Simulation summary

Within PBEsol ΔSCF on r2SCAN+rVV10 geometries, a surface O atom (bonded to H and Si, and to Ta of the adsorbate; level with the adsorbate-free surface's top heavy atom) beside the adsorbed product of the step O-TaCl4* + SiH4 → O-TaHCl3* + SiH3Cl (earlier: TaCl5 binds at O-H and loses Cl as HCl) on (101) surface of α-cristobalite SiO2 with a single-silanol density of 4.9 nm⁻² (coverage 0.61 per nm²) (remark: its lab check passed, but had no case like this; the product may have lower forms) is found to have a core-level O 1s binding energy (from the vacuum level of the adsorbate-free surface, calibrated to one measured line) of 539.34 eV and a core-level O 1s binding-energy shift (relative to the substrate's own line) of 1.39 eV.